Computed values

LuSBr, atomically thin sheet; LDA; nearest-neighbor distance averaged over all atoms: 2.639 Å; z_max − z_min of the atomic positions: 5.950 Å; cell length a: 3.839 Å; lattice parameter b: 5.168 Å; mean bond length between the Lu site and its 6 nearest neighbours: 2.648 Å
C49 ZrSi2, under biaxial strain of +3.6% in the (001) plane, other dimensions fixed; GGA-PBE; nearest-neighbor distance averaged over all atoms: 2.628 Å; smallest first-neighbour distance of zirconium: 2.785 Å; longest center-to-vertex distance in the Zr coordination polyhedron: 3.101 Å
trigonal SnGe2SeTe2 in P3m1, #156, +1.8% [0001]/[1-100] shear strain; LDA; nearest-neighbor distance averaged over all atoms: 2.820 Å; smallest first-neighbour distance of tin: 2.821 Å; longest center-to-vertex distance in the Sn coordination polyhedron: 2.829 Å
ZB InAs, under biaxial strain of -2.4% in the (001) plane, other dimensions fixed; GGA-PBE; nearest-neighbor distance averaged over all atoms: 2.638 Å; smallest first-neighbour distance of arsenic: 2.638 Å; longest center-to-vertex distance in the As coordination polyhedron: 2.638 Å